First-principles data

Sc4ZnC2Bi (P-6m2), Hf substituting for Sc (site 2 of 2), 1 in 16; r2SCAN meta-GGA; density of states within about 0.4 eV of the Fermi energy 0.531 states/eV per atom
ZrCo2Zn (P4/mmm); r2SCAN meta-GGA; density of states within about 0.4 eV of the Fermi energy 0.299 states/eV per atom
CoNi6Cu (P4/mmm); rev-vdW-DF2; density of states within about 0.4 eV of the Fermi energy 1.301 states/eV per atom; spin polarisation in the vicinity of the Fermi level -60.26 %; max. atomic spin moment ms 1.708 μB
ordered Sn₀.₆Si₀.₄ (Cm), neutral Vac_Sn defect (site 1 of 6), periodic cell with 30 atoms; DFT-LDA; density of states within about 0.4 eV of the Fermi energy 0.228 states/eV per atom
caesium hexafluoroiridate(IV) (Cs₂IrF₆) (Fm3̄m), neutral Fᵢ defect, periodic cell with 36 atoms; r2SCAN+D3(BJ); density of states within about 0.4 eV of the Fermi energy 0.377 states/eV per atom; spin polarisation in the vicinity of the Fermi level -77.31 %; total spin magnetic moment of the cell 5 μB; max. atomic spin moment ms 0.690 μB
TiMoGe4 (C2/m), neutral Mo vacancy, 36-atom cell; optB86b-vdW; density of states within about 0.4 eV of the Fermi energy 0.503 states/eV per atom
ordered LaP₀.₂₅As₀.₂₅Sb₀.₅ (P2/m); DFT (PBEsol); density of states within about 0.4 eV of the Fermi energy 0.232 states/eV per atom
Nb2WReSe8 (Pmm2), Te substituting for Se (site 3 of 4), 1 in 16; r2SCAN+D3(BJ) (remark: doubtful: the cells may differ in a second way, such as a distortion that only some of them made, so their differences needn't come from the stated change); density of states within about 0.4 eV of the Fermi energy 0.340 states/eV per atom; total spin magnetic moment of the cell 3.083 μB; max. atomic spin moment ms 0.535 μB